With PBE0-D3(BJ)//ωB97X-D3(BJ), we obtain for the gas-phase ligand exchange Ir(CH2CHCH2)(CO)3 + Al(CH3)3 → Ir(CH3)(CO)3 + Al(CH2CHCH2)(CH3)2 (remark: not checked against measurements) a ΔH_r(T = 298 K) of 46.5 kJ mol⁻¹.
With ωB97M-V//ωB97X-D3(BJ), we obtain for the gas-phase ligand exchange MoH2Cp2 + SiH2Cl2 → MoHCp2Cl + SiH3Cl (remark: not checked against measurements) a ΔH_r(T = 298 K) of 34.0 kJ mol⁻¹, a Gibbs free energy of reaction at 100 °C and 1 bar of 35.0 kJ mol⁻¹, a Gibbs free energy of reaction at 200 °C and 1 bar of 35.5 kJ mol⁻¹, a Gibbs free energy of reaction at 300 °C and 1 bar of 36.0 kJ mol⁻¹ and a Gibbs free energy of reaction at 400 °C and 1 bar of 36.6 kJ mol⁻¹.
With PBE0-D3(BJ), we obtain for the gas-phase reaction Rh(C5Me5)(cod) + NH3 → Rh(NH2)(cod) + C5Me5H (cod: 1,5-cyclooctadiene) (remark: not checked against measurements) a 298 K reaction enthalpy of 217.6 kJ mol⁻¹ and a ΔS(298 K, 1 bar) for the reaction of 53 J/(mol K).
Calculations on the gas-phase reaction GeH3(OtBu) → GeH3(OH) + Me2C=CH2 with ωB97M(2)//PBE0-D3(BJ) (remark: not checked against measurements) yield a 298 K reaction enthalpy of 62.0 kJ mol⁻¹.
With r2SCAN-D4//PBE0-D3(BJ), we obtain for the gas-phase reaction SiEtCl3 → SiHCl3 + C2H4 (remark: not checked against measurements) a 298 K reaction enthalpy of 154.4 kJ mol⁻¹.
Calculations on the gas-phase reaction TiCp(NMe2)3 + H2O → Ti(NMe2)3(OH) + CpH with PBE0-D3(BJ) (remark: not checked against measurements) yield a 298 K reaction enthalpy of 3.1 kJ mol⁻¹ and a ΔS(298 K, 1 bar) for the reaction of 60 J/(mol K).
With r2SCAN-D4//ωB97X-D3(BJ), we obtain for ScCl3 + SiH3 → ScCl2 + SiH3Cl (abstraction, gas phase) (remark: the same calculation in ωB97M-V missed its lab check on transition metals' reaction enthalpies) a ΔH_r(T = 298 K) of 66.6 kJ mol⁻¹.
Calculations on the gas-phase reaction IrF6 → IrF5 + F with RPBE//PBE0-D3(BJ) (remark: not checked against measurements) yield a ΔH_r(T = 298 K) of 333.3 kJ mol⁻¹.
With r2SCAN-D4//ωB97X-D3(BJ), we obtain for the gas-phase reaction Hf(CH3)2Cp2 + Si(OH)(OSiH3)3 → Hf(CH3)Cp2(OH) + Si(CH3)(OSiH3)3 (second reactant: a molecular model of a lone silanol; surface modeled: silica) (remark: not checked against measurements) a ΔH_r(T = 298 K) of -54.8 kJ mol⁻¹.
With PBE0-D3(BJ), we obtain for the gas-phase reaction Al(MeCp)I2 → AlHI2 + cyclo[C(CH2)CHCHCHCH] (remark: not checked against measurements) a ΔH_r(T = 298 K) of 224.1 kJ mol⁻¹ and a reaction entropy change, ΔS_r, at 298 K and 1 bar of 162 J/(mol K).
With PBE0-D3(BJ), we obtain for the gas-phase reaction SiH2Cl2 → SiHCl + HCl a 298 K reaction enthalpy of 285.8 kJ mol⁻¹ and a ΔS(298 K, 1 bar) for the reaction of 151 J/(mol K).
Calculations on the gas-phase reaction SeH(NEt2) → Se + HNEt2 with CCSD(T)//PBE0-D3(BJ) (remark: not checked against measurements) yield a 298 K reaction enthalpy of 121.3 kJ mol⁻¹.
With ωB97M-V//ωB97X-D3(BJ), we obtain for the gas-phase reaction Hf(MeCp)2(CH3)2 + Si(O)(OSiH3)2 → Hf(OSi(CH3)(OSiH3)2)(MeCp)2(CH3) (second reactant: a molecular model of a silanone, which is an Si=O; surface modeled: silica) (remark: not checked against measurements) a ΔH_r(T = 298 K) of -401.2 kJ mol⁻¹, a Gibbs free energy of reaction at 100 °C and 1 bar of -325.9 kJ mol⁻¹, a Gibbs free energy of reaction at 200 °C and 1 bar of -304.8 kJ mol⁻¹, a Gibbs free energy of reaction at 300 °C and 1 bar of -283.7 kJ mol⁻¹ and a Gibbs free energy of reaction at 400 °C and 1 bar of -262.6 kJ mol⁻¹.
With r2SCAN+rVV10//PBE0-D3(BJ), we obtain for the gas-phase reaction CH3CH(CH3)NCHCHO → CH3CHNCHCHO + CH3 a ΔH_r(T = 298 K) of 248.3 kJ mol⁻¹.
Calculations on the gas-phase silylation Ir(acac)(cod) + Si2H6 → Ir(SiH3)(cod) + SiH3OC(CH3)(CHC(CH3)(O)) (acac: acetylacetonate, cod: 1,5-cyclooctadiene) with PBE0-D3(BJ)//ωB97X-D3(BJ) (remark: not checked against measurements) yield a ΔH_r(T = 298 K) of 124.3 kJ mol⁻¹.
With r2SCAN+rVV10//PBE0-D3(BJ), we obtain for the gas-phase reaction H2 → 2 H (remark: not checked against measurements) a ΔH_r(T = 298 K) of 427.9 kJ mol⁻¹.